Computed values

Task: estimate the HSE06 result for Be2ZnTe3 (No. 9).
Answer: complexity factor of the holes in HSE06 1.6, hole mass in HSE06, in the lightest direction 0.39 mₑ, hole mass in HSE06, in the heaviest direction 0.46 mₑ, least vertical distance from the holes' band to the next, near its edge, in HSE06 0.01 eV, assured complexity factor of the holes in HSE06 1.6 and assured density-of-states mass of the holes in HSE06 0.60 mₑ